Simulation summary

Calculations on the reaction Si(CH3)(OC(CH3)(CHC(CH3)(O)))* → acac* + SiCH3* on Mo(110) (acac: acetylacetonate) with RPBE//rev-vdW-DF2 (remark: not checked against measurements) yield a reaction energy E_rxn, non-interacting separate adsorbates of -0.95 eV. With optB88-vdW//r2SCAN+rVV10, we obtain for the reaction AlMe2(OiPr) → AlMe(OiPr)* + Me* (AlMe2(OiPr) = isopropoxodimethylaluminium) at a full inhibitor layer of bis(dimethylamino)dimethylsilane (bound by SiMe2(NMe2)2 → SiC6H17N2* + ½ H2; 1.9 per nm²), less one molecule per cell, on Ru(0001) (clean surface) (surface cell area 1.57 nm²) (remark: not checked against measurements) an energy change of reaction from isolated reactants to adsorbed products of -1.92 eV.